Calculated properties

Within DFT (PBEsol), polar orthorhombic (Pca21) HfO2 with Ba on 3.12% of the cation sites and Nb on 6.25% of the cation sites (stress-free, one quasi-random Hf29Nb2BaO64 cell, uniform polarization reversal with the polar and spacer layers swapping roles) (remark: not checked against measurements; another path to the same state is lower) is found to have a polarization reversal barrier of 70.1 meV per formula unit.

indium-doped wurtzite GaN (8.33% of cation sites) ((0001) film at -1% biaxial strain, one quasi-random Ga44In4N48 cell, uniform polarization reversal through the layered hexagonal structure) was studied in r2SCAN meta-GGA (remark: not checked against measurements), where its polarization reversal barrier equals 604.2 meV per formula unit, its total energy change on polarization reversal with the dopant configuration frozen equals 0.0 meV per formula unit and its spontaneous polarization Ps (half the switched charge along c) equals 134.7 μC/cm2.